Calculated properties

formula	space group	system	theory	remark	result
Si(111), with one OH on each top Si atom	-	ordered monolayer of the silanetriol C10H7F17O3Si (O-H* + R-Si(OH)3 → O-Si(OH)2R* + H2O, R = 1H,1H,2H,2H-perfluorodecyl)	BEEF-vdW on rev-vdW-DF2 geometries	this kind of calculation missed its lab check; the silanes aren't cross-linked	packing density with the lowest energy per molecule among 2.23, 2.61 and 3.13 2.23 molecules/nm²
4H-SiC	P63mc	C-site B neighboring the Si vacancy, on a hexagonal C lattice site and a quasi-cubic Si lattice site, total spin moment 1 μB in the -2 charge state and 0 μB in the -3 charge state	HISS	the same atoms are lower as another defect; such barriers missed their lab check, and real ones can be far lower	classical thermal barrier for electron capture from the 1D configuration-coordinate model, starting charge state -2 0.04 eV; ΔEb for e⁻ capture (Marcus), initial charge state -2 0.04 eV
ZnO	-	O-site N neighboring an interstitial Li atom, charge +1, spin 1/2, about Cs symmetry, nucleus: O with 4 Zn at 1.94 to 2.01 Å, 3.24 Å from the atom with the most spin, mean of 2 alike	DD-PBE0 on HSE06 geometries	-	isotropic ¹⁷O HFCC -5.05 MHz; anisotropic ¹⁷O hyperfine coupling constant b (A∥ = a + 2b) -5.88 MHz; nuclear quadrupole coupling constant of ¹⁷O -0.69 MHz; N↑ − N↓ in the atom's Voronoi cell 0.032 electrons
Zn at the coincidence-site interface formed by Ru(0001) and low (α) quartz SiO2(0001) with O termination	-	most favorable segregation site, 1 solute per 0.82 nm², supercell with 13:4 surface cells, rotation angle 13.9°, in-plane strains in SiO2 of -0.9% and -0.9%	r²SCAN	an idealized interface, with no sites tried inside the SiO2	shortest Zn–O interatomic distance involving the solute 1.86 angstrom; Bader charge of the Zn solute 1.35 e; Zn solute Voronoi volume 11.4 Å³
amorphous In-Zn-O with In:Zn = 2:1	-	96 O atoms, non-defective cell, melt-quench realization 4	HSE06 on r2SCAN geometries	such values missed their lab check; a learned potential made the glass	mean absolute ¹⁷O quadrupolar coupling constant C_Q over all sites 2.91 MHz; mean absolute value of C_Q (e²qQ/h) for ¹⁷O at the 24 sites bound to 3 metal centres 4.57 MHz; mean absolute value of C_Q (e²qQ/h) for ¹⁷O at the 68 sites bound to 4 metal centres 2.39 MHz; mean absolute value of C_Q (e²qQ/h) for ¹⁷O at the 4 sites bound to 5 metal centres 1.87 MHz
IrO2	P42/mnm	P bound to the O vacancy, P coordinated by 3 Ir and 1 O, vacancy formation energy included, P referenced to P2 gas and removed O to elemental O	PBEsol on rescaled r2SCAN geometries	not checked against measurements	energy of solution ΔE_sol (ZPE not included) 1.67 eV; solution energy E_sol with r²SCAN ZPE 1.74 eV
monoclinic HfO2	P21/c	Ti on Hf's site next to interstitial N, charge 0, spin 1/2, about C1 symmetry, nucleus: O with 3 Hf at 2.05 to 2.09 Å, 3.17 Å from the atom with the most spin	r2SCAN on HSE06 geometries	this charge is never the stable one; in a test radical the isotropic part was over 25% off the all-electron value	isotropic ¹⁷O HFCC -10.0 MHz; anisotropic ¹⁷O hyperfine coupling constant b (A∥ = a + 2b) -5.39 MHz
Zr-for-Co substitution at the coincidence-site-lattice interface of CoSi2(111) (Si-terminated) and TaN(0001) (WC-type, Ta-terminated)	-	1 solute per 0.86 nm², 7:12 surface unit cell match, twist angle 10.9°, TaN strain -2.2% and -2.2%	r²SCAN	this method missed its lab check; an idealized interface, with no sites tried inside the TaN; the conductor would break within itself first	Rice-Wang change in work of separation per solute atom, solute on the TaN fracture surface (negative if embrittling) 0.71 eV; change in interfacial work of separation ΔW_sep per area, solute on the TaN side after fracture 0.13 J/m2
anatase TiO2 (101) (bulk I41/amd, free-standing slab, 6 cation layers)	-	2 × 1 lateral supercell, no passivation, Sc_Ti ×2 and V_O ×1 per 39 Å² cell, dopants in the outermost cation plane	r2SCAN on r2SCAN+rVV10 geometries	not checked against measurements	solution energy (taking up bixbyite Sc2O3 and giving off rutile TiO2) 0.883 eV per Sc; dopant-induced shift in the vacuum-level step ΔE_vac (dopant side minus far side) -0.65 eV
gas-phase dissociative ionization e⁻ + HfH(NMe2)2 → HfH(NMe2) + NMe2⁺ (rearranged) + 2 e⁻	-	-	r2SCAN-D4//ωB97X-D3(BJ)	not checked against measurements; the spin-orbit correction may lower a closed shell slightly too much	0 K thermochemical limit for the reaction 10.04 eV
amorphous In2O3	-	O atom (bonded to 4 In; 2.78 Å from the defect) at an O vacancy holding one H (charge -1; as H on metal; the missing O was bonded to 4 In; nearest metals In at 1.9 Å, In at 2.2 Å, In at 2.4 Å, In at 2.4 Å and In at 3.4 Å)	r²SCAN	such values missed their lab check; a learned potential made the glass; it may ionize in a larger cell; metals trap two of the electrons, and in HSE06 such forms are almost never as stable as charge +1; includes a lasting rearrangement of the glass	¹⁷O C_Q 4.44 MHz; EFG asymmetry parameter η 0.23
p(2×2) asymmetric-dimer reconstruction of clean Ge(100)	-	C atom (bonded to 2 H, C and Al; one of 3 alike) of intact adsorbed AlEt3, adsorbate coverage of 0.78 per nm²	PBEsol ΔSCF on r2SCAN+rVV10 geometries	not checked against measurements; at best metastable, as a reacted form is lower	C 1s BE shift from C bound to 2 H, C and Al in gas-phase TEAl -1.69 eV
In-Ga-Zn oxide (amorphous, 1:4:1 metal atomic ratio)	-	O atom (bonded to 1 In, 2 Ga and 1 Zn at 1.85 to 2.21 Å), non-defective cell, melt-quench realization 5	r²SCAN	such values missed their lab check; a learned potential made the glass	¹⁷O C_Q 2.67 MHz; EFG asymmetry parameter η 0.29
amorphous In-Zn oxide (In:Zn = 1:3)	-	O atom (bonded to 1 In and 3 Zn; 2.76 Å from the defect) at interstitial H (charge -1; as H on metal; nearest metals In at 1.8 Å, Zn at 2.5 Å, Zn at 2.6 Å, Zn at 2.7 Å and Zn at 3.2 Å)	LAK on r2SCAN geometries	such values missed their lab check; a learned potential made the glass; usually not the lowest form at this charge	¹⁷O C_Q 1.52 MHz
the reaction Mo((CH3)3CN)2(CH3NCH2)(N(CH3)2)* → Mo((CH3)3CN)2(N(CH3)2)* + CH3NCH2* on Mo/Si-terminated tetragonal MoSi2(110)	-	-	rev-vdW-DF2	the barrier may be too low, as DFT didn't follow the whole path	breaking Mo-N bond distance at the TS 3.35 angstrom; absolute value of the transition-state imaginary frequency, frozen slab 60 1/cm; net atomic Bader charges summed over the adsorbate in the transition state -0.76 e; change in forward activation energy on including zero-point energy -0.01 eV
Si dangling bond (backed by three Si) with added NH2 near the interface of SiO2 on Si0.75Ge0.25(001) strained to Si	-	in the Si0.75Ge0.25, 0.8 Å away from interface 2	r²SCAN	one site in one model; the site was built around H, so may be tight; a lower structure may be missing; its depth differs with its charge; not checked against measurements	energy released on binding a free NH2 radical (positive if bound), charge 0 throughout 3.48 eV; E_bind (> 0 for bound) with respect to free NH2•, EF at VBM(Si0.75Ge0.25) 3.48 eV; energy to remove the bound NH2 as a free radical, with EF at mid-gap of Si0.75Ge0.25 3.48 eV; binding energy of NH2 (positive for bound) referenced to the free NH2 radical, EF at the conduction-band minimum of Si0.75Ge0.25 3.35 eV
monoclinic ZrO2	P21/c	Zr-site Y neighboring an interstitial H atom, charge -1, spin 1/2, about C1 symmetry, nucleus: Zr with 7 O at 2.05 to 2.29 Å, 5.7 Å from the atom with the most spin	PBEsol on HSE06 geometries	this charge is never the stable one	N↑ − N↓ in the atom's Voronoi cell 0.011 electrons
B diffusion along the (11-22)[1-100] symmetric tilt grain boundary in hcp Ru	-	-	RPBE	the same calculation in r2SCAN missed its lab check	substitutional B energy relative to the most stable B site there 1.91 eV; energy difference between interstitial B and the most stable state of B there 0.00 eV
α-quartz SiO2	P3221	vacancy of O next to interstitial H, net spin 1 μB at charge 0 and 0 μB at charge -1, in a metastable form at charge 0	HSE	one charge is never the lowest (negative U); other motions may carry the capture; the carrier moves to other atoms on the way, and a lower barrier may exist; one vibration describes it poorly; such barriers missed their lab check, and real ones can be far lower	activation barrier for capture of a hole at charge -1, Marcus model 0.76 eV
HfF4(100) with a single HfF4 unit added	-	reaction Hf* + 4 F* + Ga(NMe2)3(g) → HfF3(NMe2)(g) + GaF(NMe2)2(g) at the added Hf atom (originally bonded to 6 F), 1.52 nm^2 surface supercell	HSE06-D3(BJ)//r2SCAN+rVV10	r2SCAN+rVV10 missed its lab check on which materials etch	total reaction energy per atom removed 2.05 eV
amorphous Ga-Zn-O with Ga:Zn = 1:5	-	Zn atom (bonded to 4 O; to 5 O without the defect; 2.36 Å from the defect) at an O vacancy (charge 0; the missing O was bonded to 4 Zn; nearest metals Zn at 1.5 Å, Zn at 1.7 Å, Zn at 2.4 Å, Zn at 2.9 Å and Zn at 3.0 Å)	LAK on r2SCAN geometries	such values missed their lab check; a learned potential made the glass; includes a lasting rearrangement of the glass	⁶⁷Zn NMR quadrupolar coupling parameter C_Q -23.2 MHz
α-Al2O3	R-3c	Hf on Al's site next to Mg on Al's site, in its lowest form at each charge	HSEsol	not checked against measurements	algebraically smallest eigenvalue of Pij, the elastic dipole tensor, in the 0 charge state (positive if the crystal expands) 20.2 eV; intermediate principal elastic dipole component, charge 0 (sign convention: positive = expansive) 23.2 eV; largest eigenvalue of the defect force-dipole tensor at charge 0 (positive when the defect expands the lattice) 25.0 eV
aqueous cleavage of the Ge-Ge bond of Ge(GeH3)2(OH)-GeH3 (a cluster model of germanium) by acid hydrolysis with H3O⁺	-	direct mechanism with no adduct intermediate, 3 additional explicit waters, etchant concentration 1 mol/L	LC-ωPBE-D3(BJ)/SMD//B3LYP-D4	this method missed its lab check; the change with temperature is unreliable; probably too high, as the hydronium must stay beside the bond; ωB97M-V's barriers for Ge and SiGe are far above those from measured etch rates	log10 of the Eyring rate constant per bond (s⁻¹) at 80 °C and 1 M etchant -15.4; log10 of the Eyring rate constant per bond (s⁻¹) at 160 °C and 1 M etchant -12.0
GaN	-	Ga-site Fe neighboring an interstitial Be atom, energetically preferred configuration in each charge state	HSE	not checked against measurements	(+1/0) thermodynamic transition level above the valence band edge 3.07 eV; pressure coefficient of ε(+1/0) − EV 21 meV/GPa; rate of change with pressure of EC − ET for the (+1/0) level 18 meV/GPa